| Formula | Symmetry | Case | Theory | Result |
|---|---|---|---|---|
| Bi5 Co5 V4 | #82 | fixed V₄Co₅Sb₅ cell | DFT (r2SCAN) | mean distance to the nearest neighbour 2.374 Å; mean distance from the Bi site to its first shell of neighbours 2.713 Å |
| KSbTe2 | R3m | on the lattice of RbSbTe2 | DFT (PBEsol) | mean distance to the nearest neighbour 3.217 Å; mean distance from the K site to its 6 nearest neighbours 3.608 Å |
| β-lithium phosphate | - | -3% strain along the [100] axis, no transverse cell relaxation | DFT (PBEsol) | mean distance to the nearest neighbour 1.684 Å; shortest distance from P to its first shell of neighbours 1.548 Å; longest distance from P to its first shell of neighbours 1.553 Å |
| Al1 C2 Cr2 Zr1 | #194 | fixed TiCr₂AlC₂ cell | DFT (r2SCAN) | mean distance to the nearest neighbour 2.123 Å; mean distance from the Zr site to its 6 nearest neighbours 2.281 Å |
| Al2 Ga1 P3 | #156 | +1.6% strain along the [0001] axis, no transverse cell relaxation | DFT (r2SCAN) | mean distance to the nearest neighbour 2.375 Å; shortest distance from P to its first shell of neighbours 2.373 Å; longest distance from P to its first shell of neighbours 2.396 Å |
| Al2 As6 B1 In3 | #156 | fixed In₃Al₂BP₆ cell | DFT (r2SCAN) | mean distance to the nearest neighbour 2.343 Å; mean distance from the As site to its first shell of neighbours 2.407 Å |
| F6 Ge1 K2 Mn1 | #148 | +2% (0001) biaxial strain, out-of-plane dimension fixed | hybrid DFT (HSE06) | mean distance to the nearest neighbour 2.288 Å; shortest distance from F to its first shell of neighbours 2.144 Å; longest distance from F to its first shell of neighbours 2.256 Å |
| BaIrSn | P4/nmm | on the lattice of BaIrGe | DFT (r2SCAN) | mean distance to the nearest neighbour 2.862 Å; mean distance from the Sn site to its 4 nearest neighbours 2.605 Å |